Simulation summary

DFT-HSE06 run on hafnium oxide (HfO2) (Pca21), substitutional Au impurity at the Hf site (remark: spin-orbit coupling matters here, and is left out; less sure for a partly filled d or f shell; the host's gap may be too narrow) finished: (3-/2-) level relative to the valence band maximum = 3.58 eV, (3-/2-) level's depth below the conduction band minimum = 2.49 eV